DFT results

formula  symmetry  case  functional  remark  result  experiment
In5As2Sb3  Cm  neutral As vacancy (site 1 of 2), 30-atom cell, from the pure elements  PET-OMat-S+D3(BJ) (machine-learned potential)  -  ΔEf 1.94 eV  -
Si  -  -  DFT-LDA  -  calculated energy band gap 0.49 eV  band gap 1.1 eV (crystalline)
CdZn2O3(100) surface  C2  15.3 Å film  DFT (PBE)  -  surface energy σ 0.78 J/m^2  -
InAl4  I4/mmm  (110) surface, 8.5 Å film  DFT (PBE)  doubtful  DOS near EF (about ±0.2 eV) 0.481 states/eV per atom  -
Ti2N2ClBr  Pmm2  -  DFT-LDA  -  average electron effective mass 0.26 m_e  -
Bi2SSeTe  R3m  -  r2SCAN meta-GGA  -  direction-averaged hole mass mh (harmonic mean) 0.138 m_e  -
Mg2TiSiO6  R3  -  r2SCAN meta-GGA  -  a 4.915 Å; cell length c 13.55 Å  -
KAlGeO4  P31c  Bi substitutional on Ge, 1 in 6  DFT-LDA  -  net spin magnetization integrated over the cell 1 Bohr magnetons; largest on-site spin moment 0.246 Bohr magnetons  -